DFT results

crystal & symmetry & case & functional & result \\
\hline
KNbTe2 & R-3m & j: 0.1, double counting: fixed, bands: pbesol, kelvin: 600 & PBEsol+DMFT at 600 K with J = 0.1 eV and a fixed double counting & magnetic ions' share of the states at the poorer edge of the gap by DMFT, taken as 0 if there is no gap or a wide band sets it 0.00 % \\
Zn4CO & R3m & - & DFT-r2SCAN & volume 15.0 Å³/atom \\